First-principles data

Cr6PdGa4 (space group P4/mmm) by r2SCAN (remark: the magnetic order is undecided) → largest atomic moment 2.67 μB, size of the spin polarisation at Fermi level 6 %
Zn₂SnSiN₄ (space group Pmn2₁, no. 31) by r²SCAN+rVV10 → volume 11.7 Å³ per atom